DFT results

Q: What does transition-state theory on rev-vdW-DF2//r²SCAN+rVV10 give for the reaction Cl* + RuO4 → RuO4Cl* (bound by one of its O in the place of that Cl) on chlorinated monoclinic HfO2(-111), with 2.3 terminal Cl and 6.9 bridging Cl per nm² (1.31 nm² cell, gas at 10 Pa) (remark: this method missed its lab check on sticking probabilities; includes the strain of a crowded layer)?
A: The Arrhenius activation energy of the surface reaction starting from the adsorbed state at 250 °C is 1.13 eV, the log10 of the rate constant from the adsorbed state in s⁻¹ at 250 °C is 0.1, the log10 of the backward rate constant (s⁻¹) at 250 °C is 10.1 and the log10(forward TOF / s⁻¹) at 250 °C, without the back reaction is -9.1.